* IrPt₂ [P3̄m1, No. 164], (101̄0) facet, thickness t = 21.5 Å: r²SCAN+SOC WF 5.50 eV